First-principles data

We ran BEEF-vdW on rev-vdW-DF2 geometries on an ordered monolayer of the carboxylic acid C19H38O2 (R-COOH → RCOO* + H*, R = octadecyl, H* on a surface anion) on pristine m-HfO₂(1̄11) (molecules packed at 4.58 per nm², 2 to a cell) (remark: not checked against measurements) and found that its reaction energy per molecule (from the uncoated surface and the gas, negative if favourable) is -2.51 eV. When interstitial Si in zinc-blende GaAs (F-43m) (charge +2) is calculated with hybrid DFT (HSE06) (remark: from a small supercell, whose images affect the defect strongly), the on-site force constant of Si (in any direction) is 6.5 eV/Å². We ran PBEsol ΔSCF on r²SCAN+rVV10 geometries on a Zn atom (bonded to 2 C, and to O of the surface) of intact adsorbed ZnEt2 on hydroxylated α-Al₂O₃ (0001) facet with bridge-bonded OH at a surface concentration of 15.3/nm² (θ = 0.73 nm⁻²) (remark: its lab check passed, but had no case like this; its calibration, in a metal, may not carry over) and found that its core-level Zn 2p3/2 binding energy (from the vacuum level of the adsorbate-free surface, calibrated to one measured line) is 1025.94 eV. When Sn diffusing by the vacancy mechanism in cubic zirconium nitride (ZrN) (Fm3̄m) (replacing nitrogen, with a nitrogen-site vacancy as its partner) is calculated with RPBE on r²SCAN geometries (remark: not checked against measurements), the solute-vacancy binding energy (positive if they attract) is 0.17 eV. When the reaction O-H* + Ru(PhEt)(Et-chd) → O-Ru(Et-chd)(PhEt·H)* (Ru(PhEt)(Et-chd) = (1-ethyl-1,4-cyclohexadiene)(ethylbenzene)ruthenium) on amorphous SiO₂ with 4.1 OH/nm² (simulation cell cross-section 1.45 nm²) is calculated with ωB97M-V//r²SCAN+rVV10 (remark: r2SCAN+rVV10 missed its lab check on barriers; a lower path may exist; an approximate top, which may be no true saddle; one patch of a glass that a learned potential made; the slab has a lower form), the transition-state energy (relative to the separated reactants) is 0.05 eV. When tetragonal (P42/nmc) Hf0.5Zr0.5O2 with Mo on 12.5% of the cation sites and compensating vacancies on 6.25% of the cation sites (stress-free, one quasi-random Zr14Hf12Mo4O64 cell) is calculated with r²SCAN+rVV10 (remark: the tetragonal cell is distorted, and is tetragonal only on average), the effective coordination number of O is 2.8 and the mean bond length of O is 2.066 Å. When a C atom (in C6H18HfN3; bonded to 3 H and N; one of 6 alike) of the adsorbed product of the step O-H* + Hf(NMe2)4 → O-Hf(NMe2)3* + HNMe2 on OH-terminated 4H-SiC(0001) (one OH per surface Si atom) (θ = 1.02 nm⁻²) is calculated with HSE06 ΔSCF on r²SCAN+rVV10 geometries (remark: not checked against measurements; an idealized termination; the product may have lower forms), the core-level C 1s binding-energy shift (relative to C bonded to 3 H and N in gaseous Hf(NMe2)4) is -0.98 eV. We ran r²SCAN+rVV10 on monoclinic (P21/c) Hf0.75Zr0.25O2 with uncompensated vacancies on 6.25% of the O sites (stress-free, one quasi-random Hf24Zr8O60 cell) (remark: not checked against measurements) and found that its Hill bulk modulus is 168 GPa and its Hill shear modulus is 97 GPa. When the reaction Co(acac)2* → Co(CH3C(O)CHC(CH2)O)(acac)* + H* on Si-terminated CoSi2(111) (acac: acetylacetonate) is calculated with harmonic transition-state theory on RPBE//rev-vdW-DF2, the log10 of the backward rate constant in s⁻¹ (300 °C, per site at unit coverages) is 4.8 and the log10 of the reaction probability per collision from the gas (300 °C) is -15.1. We ran ωB97M-V//ωB97X-D3(BJ) on gaseous HfI(NMe2)2 (name: bis(dimethylamido)iodohafnium) and found that its Hf 5d share of the orbital emptied by vertical ionization is 63 %, its Hf 6s share of the orbital emptied by vertical ionization is 30 %, its share of the orbital emptied by vertical ionization that lies outside the free atoms' occupied shells is 5 % and its root-mean-square radius of the orbital emptied by vertical ionization is 1.7 Å. When the reaction CH₃N(CH₂)CH₂C(CH₂)O* + O* → CH₂N(CH₂)CH₂C(CH₂)O* + OH* on the Cu(111) surface is calculated with r²SCAN+rVV10//rev-vdW-DF2 (remark: the same calculation in rev-vdW-DF2 missed its lab check), the activation barrier from the separately adsorbed reactants is 0.92 eV. When Si-rich a-SiN:H (13% H) containing one added Mg atom (charge state 0, averaged over the lowest-energy site in each cell) is calculated with DFT (r2SCAN) (remark: not checked against measurements; the glass is a bond-switching model), the solution energy (against bulk Mg) is -0.21 eV and the solution energy (against a free Mg atom) is -1.92 eV. We ran DFT (r2SCAN) on a Liᵢ center in diamond (carbon) and found that its Bader charge of the Li atom (defect charge +1) is 0.80 e and its Bader charge of the Li atom (defect charge 0) is 0.80 e. We ran hybrid DFT (HSE06) on a Ta_In center in cubic indium phosphide (F4̄3m) and found that its highest stable charge is 2 e and its lowest stable charge is 0.00 e. We ran PBE0-D3(BJ) on gaseous Hf(OMe)4 and found that its dipole moment is 0.06 D, its HOMO energy is -7.51 eV, its calculated HOMO-LUMO gap is 7.24 eV, its zero-point energy is 433.2 kJ/mol, its standard entropy at 298 K is 530 J/(mol K) and its harmonic wavenumber of the strongest infrared band is 1229 cm-1. When an W(100) substrate with a pseudomorphic Pd coating is calculated with RPBE (remark: the same calculation in r2SCAN+rVV10 missed its lab check on wetting; this method wrongly makes the bulk metal magnetic), the energy per atom to add monolayer 1 from the unstrained bulk metal (negative if it wets) is -1.22 eV, the energy per atom to add monolayer 2 from the unstrained bulk metal is -0.28 eV, the energy per atom to add monolayer 3 from the unstrained bulk metal is 0.22 eV and the change in surface energy from the first monolayer, against the bulk metal is -1.91 J/m². When the gas-phase reaction SiH2(NMe3) → SiH2 + NMe3 is calculated with r²SCAN-D4//PBE0-D3(BJ) (remark: not checked against measurements), the bond dissociation enthalpy at 298 K is 148.1 kJ/mol. We ran r²SCAN-D4//ωB97X-D3(BJ) on the gas-phase dissociative ionization e⁻ + Hdmamp → (CH3)2NCHC(CH3)2OH⁺ + H + 2 e⁻ (parent molecule: 1-dimethylamino-2-methyl-2-propanol) and found that its thermochemical threshold energy at 0 K is 8.98 eV. When the reaction MoH2Cp2* + H* → MoHCp2* + H2* on Mo(110) is calculated with rev-vdW-DF2 (remark: this method puts whole depositions too far uphill), the reaction energy (each species adsorbed separately) is -0.83 eV. We ran rev-vdW-DF2 on Ni(cyclo[CCHCHCHCH]) adsorbed on Ni/Si-terminated NiSi(111) (remark: this method missed its lab check) and found that its formation energy (against Ni(s), CH4(g) and H2(g)) is 4.52 eV. We ran r²SCAN+rVV10 on polar o-HfO₂ with 3.12% of the cations replaced by Ti (zero pressure, one Hf₃₁TiO₆₄ SQS) and found that its volume per cation site is 32.96 Å³ and its mean polar displacement of the anions from their fluorite sites is 0.286 Å. When an O atom (bonded to 2 Ga and 1 Zn; 3.25 Å from the defect) at an O vacancy (charge 0; the missing O was bonded to 1 In and 2 Ga; nearest metals In at 1.6 Å, Ga at 1.6 Å, Ga at 2.5 Å, Ga at 3.3 Å and Ga at 3.6 Å) in a-InGaZnO₄ (low density, 4.75 g/cc) is calculated with LAK on r²SCAN geometries (remark: such values missed their lab check; a learned potential made the glass; includes a lasting rearrangement of the glass), the quadrupole coupling C_Q of ¹⁷O is 4.47 MHz. When missing oxygen atom in amorphous In-Ga-Zn oxide with In, Ga and Zn in the atomic ratio 1:2:1 (171-atom model no. 4) is calculated with DD-PBE0 + transition-state theory with r²SCAN prefactors (remark: a learned potential made the glass; not checked against measurements; corrected for the glass's own relaxation), the log10 of the defect's diffusivity in cm²/s (charge +2, at 100 °C) is -27.6, the log10 of the defect's diffusivity in cm²/s (charge +2, at 200 °C) is -22.1, the log10 of the defect's diffusivity in cm²/s (charge +2, at 300 °C) is -18.5 and the log10 of the defect's diffusivity in cm²/s (charge +2, at 400 °C) is -15.9. We ran ωB97M-V/SMD//B3LYP-D4 with no outer waters and a literature proton hydration energy on the formation of [TiOCl₂(H₂O)₃] and H₂O from [TiCl(OH)₃(H₂O)₂], Cl⁻ and H⁺ in aqueous solution (remark: not checked against measurements, and ωB97M-V/SMD's mean absolute error on binding constants is 8.1 log units; a structure keeps a stray imaginary mode) and found that its log10 of the equilibrium constant at 25 °C is 4.6 and its standard Gibbs energy of reaction at 25 °C is -26.2 kJ/mol. We ran optB88-vdW//rev-vdW-DF2 on atomic O adsorbed on Ru(0001) precovered with 1.3 PhEt per nm² (1.59 nm² cell, PhEt: ethylbenzene) (remark: the same calculation in rev-vdW-DF2 missed its lab check on clean surfaces) and found that its formation energy (against H2O(g) and H2(g)) is -0.72 eV. When C occupying one Si site near the interface between (11̄00)-oriented 4H-SiC and its SiO₂ overlayer (1.1 Å into the 4H-SiC from interface 1, at a site bonded to 3 C + 1 O) is calculated with HISS (remark: one site in one model; a metastable level in HSE06; includes a wider rearrangement of the stack; its rebonding leaves an atom further out short of a bond; the same calculation in HSE06 missed its lab check), the transition level above valence band of 4H-SiC (+2/+1) is 0.37 eV. We ran HSE06 on r²SCAN geometries on a Ga atom (neighbours O at 1.81, 1.84, 1.85 and 1.86 Å; nearest metal Ga at 2.82 Å; 2.36 Å from the defect) at an O vacancy holding two H (charge +1; as two H on metals; the missing O was bonded to 2 Ga and 2 Zn; nearest metals Ga at 2.0 Å, Zn at 2.0 Å, Zn at 2.3 Å, Ga at 2.4 Å and Ga at 3.3 Å) in amorphous gallium-zinc oxide (5:1 Ga:Zn) (remark: a learned potential made the glass; this method's Ga and In couplings were 30 to 70% too small in two measured radicals; the isotropic part lacks core polarization; this form is never the stable one in HSE06) and found that its isotropic ⁶⁹Ga hyperfine coupling is -24.3 MHz, its principal ⁶⁹Ga hyperfine value (smallest in size) is -21.7 MHz, its principal ⁶⁹Ga hyperfine value (middle in size) is -25.3 MHz and its principal ⁶⁹Ga hyperfine value (largest in size) is -26.1 MHz. We ran DFT (r2SCAN) on a Zn atom (bonded to 4 O at 1.88 to 2.02 Å) in amorphous 3:1:1 indium-gallium-zinc oxide (melt-quench model no. 3, without defects) (remark: such values missed their lab check; a learned potential made the glass) and found that its quadrupole coupling C_Q of ⁶⁷Zn is 20.3 MHz and its field-gradient asymmetry η is 0.83. We ran r²SCAN+rVV10 on polar orthorhombic ZrO₂ (space group 29) with cation-site Yb at 12.5% and compensating O vacancies on 3.12% of the O sublattice (no applied stress, random alloy modelled by one Zr₂₈Yb₄O₆₂ SQS, single-domain, axis convention: 1 the longest axis, 3 parallel to P on the fluorite-referenced branch) (remark: not checked against measurements) and found that its elastic constant C11 is 326 GPa, its elastic constant C22 is 387 GPa, its elastic constant C33 is 376 GPa, its elastic constant C23 is 133 GPa, its elastic constant C13 is 101 GPa and its elastic constant C12 is 139 GPa. When the process e⁻ + Li(O₂CH) → Li⁻ + O₂CH (DEA, gas phase) is calculated with PBE0-D3(BJ)//ωB97X-D3(BJ) (remark: not checked against measurements), the thermochemical threshold energy at 0 K is 4.56 eV. We ran r²SCAN-D4//ωB97X-D3(BJ) on the gas-phase dissociative ionization e⁻ + acnac → CH3C(O)CHC(CH3)NCH2⁺ + H + 2 e⁻ (parent molecule: the neutral radical of the 4-methylamino-3-penten-2-onato ligand) (remark: not checked against measurements) and found that its thermochemical threshold energy at 0 K is 9.90 eV. We ran ωB97X-D3(BJ) on the TS for the homogeneous vapor-phase exchange of ligands that converts WCl₆ and AlH(CH₃)₂ into WHCl₅ and Al(CH₃)₂Cl (singlet reaction channel) and found that its Al-Cl distance (forming bond) is 2.46 Å and its Al-Cl Mayer bond order (forming bond) is 0.33.